DFT results

At the r2SCAN meta-GGA level, K2Cd2SSe2 [C2/m] shows a shear modulus (VRH average) of 9.06 GPa, an E_VRH of 23.90 GPa, a ν (Hill average) of 0.319, a polycrystalline longitudinal sound velocity of 2.951 km s⁻¹, a transverse acoustic velocity vT in polycrystalline form of 1.520 km s⁻¹ and an elastic-constant Debye temperature TD of 163.4 K. At the DFT (PBEsol) level, Mg substituting for Ca (site 3 of 3) in SrCa3Cu4 [P3m1] (1 in 12) shows a substitutional energy of 0.50 eV. According to HSE12, the intermetallic MgTiZn2(110) surface [Fm-3m] (film thickness 6.7 Å) has an electron work function of 4.42 eV. According to r2SCAN meta-GGA, a neutral C vacancy (V_C) in calcium carbide (CaC6) [P63/mmc] (in the calcium-rich limit, using a cell of 42 atoms) has a defect formation enthalpy ΔHf of 3.57 eV. At the r2SCAN meta-GGA level, the (010) surface of lanthanum nickel silicide (La3NiSi3) [Imm2] (film thickness 10.8 Å) shows an electronic DOS in a window of about ±0.2 eV centered on the Fermi energy of 0.942 states/eV per atom. According to r2SCAN meta-GGA, Sn substituting for As in chalcopyrite MgSiAs2 [I-42d] (3.12% Sn) has a M_tot per cell of 1 Bohr magnetons and a maximum local spin moment of 0.200 Bohr magnetons. At the mBEEF level, sodium magnesium carbide (NaMg7C12) [P-1] (dopants on mutually distant sites) (remark: doubtful: it includes the strain energy of another functional's geometry) shows an E_int of the pair (< 0 for attraction) of -0.196 eV. At the vdW-DF-cx level, the intermetallic YInSn(11-20) surface [P3m1] (film thickness 11.4 Å) shows an electron work function of 3.81 eV. At the DFT (PBEsol) level, yttrium rhodium oxide (Y5Rh2O12) [C2/m] shows a magnetic moment of 0.15 μ_B/atom. At the HSE06 hybrid DFT level, the (11-20) surface of ZnGaAsS [R3m] (5.9 Å film) shows a VBM depth below vacuum of 5.98 eV. According to DD-PBE0, a neutral La vacancy (V_La) in lanthanum bismuth oxide (LaBiO3) [P21/c] (40 atoms/cell) (remark: doubtful) has a calculated largest spacing between adjacent energy levels near the Fermi level of 1.325 eV. At the r2SCAN meta-GGA level, yttrium indium nitride (Y2InN) [Cmcm] shows a unit-cell parameter a of 3.529 Å, a b lattice parameter of 19.18 Å, a c-axis lattice parameter of 4.837 Å, a volumetric mass density of 6.220 g/cc, a mean NN distance of 2.551 Å and a minimum atomic pair distance r_min of 2.421 Å.